4H-SiC, Si vacancy, 4H, hex. Si site, net charge +2, excl. free-carrier scattering, orientation avg.; HSE06 (partly with r2SCAN force constants) + T-matrix and Boltzmann transport (remark: the same calculation in r2SCAN missed its lab check on dopants that give free carriers; the defect's scattering is probably a little low; the change in the bonds probably reaches beyond the atoms calculated; rough, as it's largely extrapolated to long waves; from a small supercell, whose images affect the defect strongly; a lower structure may have been missed; this charge state may not be the stable one); κ_lat(300 K) at a defect concentration of 1×10²¹ cm⁻³ 43.0 W m-1 K-1